DFT results

WC predicts that aluminum diboride (AlB₂) (No. 191) (+2.25% biaxial strain in the (10-10) plane) has a volume per atom of 9.0 Å³/atom.

MACE-MPA-0 (machine-learned potential) predicts that Ge₃Sc₂Se₃Te₃ (No. 12) (at 0.5 GPa) has a volume per atom of 25.9 Å³/atom.

optB88-vdW gives K₂RbBiCl₆ (No. 225) a volume per atom of 37.5 Å³/atom.

rev-vdW-DF2 predicts that Hf₂ZrS₃Se₃ (No. 156) (-1.5% biaxial strain in the (0001) plane) has a volume per atom of 23.0 Å³/atom.